First-principles data

[TASK] substitutional iron (Fe_In) near the interface in an amorphous HfO2-on-In3GaZn2O8 stack, both layers amorphous, 0.7 Å into the amorphous In3GaZn2O8 from interface 2, at a site bonded to 6 O (remark: one site in one model; shallow levels aren't counted; includes a wider rearrangement of the stack): most stable defect charge state with the Fermi energy at the amorphous In3GaZn2O8 valence-band edge = 1 e, q at EF = E_CBM of amorphous In3GaZn2O8 = 0.00 e